Calculated properties

PBE predicts that cubic VO2 (vanadium dioxide) in Fd-3m, cubic has a formation energy of -2.37 eV per atom. In the lab, V2O4 (P21/c) shows a formation enthalpy of -342 kcal/mol (298 K).